Computed values

Y<sub>2</sub>Co<sub>2</sub>Al (Immm, #71) / r2SCAN meta-GGA / spin stiffness D 965 meV Å² / exchange stiffness 9.2 pJ/m
CdPtGeO<sub>5</sub> (C2/c, #15), aluminum dopant on a germanium site / r²SCAN with HSE06 band edges / acceptor ionization energy (-/0) 0.16 eV / (-/0) CTL below the CBM 2.20 eV
Ag2ClF2 (Fddd) / r²SCAN shifted to the HSE06 gap / refractive index at a wavelength of 589 nm 1.59
C (110) (diamond type)/Co (0001) interface / r²SCAN+rVV10 (remark: this method failed its lab check) / contact angle θ 41 deg